{"compound": "ordered Ga0.2Al0.8As", "space_group": "I-4m2, no. 119", "method": "PET-OMAD-S (machine-learned potential)", "Debye temperature from elastic constants [K]": 352.8}
{"compound": "AuSbTe2", "space_group": "Cmmm, no. 65", "method": "DFT-PBEsol", "Debye temperature from elastic constants [K]": 181.7}
{"compound": "HgPbSe2", "space_group": "Pnma, no. 62", "method": "PET-OMAD-S (machine-learned potential)", "Debye temperature from elastic constants [K]": 140.1}
{"compound": "NiPt7", "space_group": "I4/mmm, no. 139", "method": "SevenNet-l3i5 (machine-learned potential)", "remark": "not the ground state", "Debye temperature from elastic constants [K]": 251.1}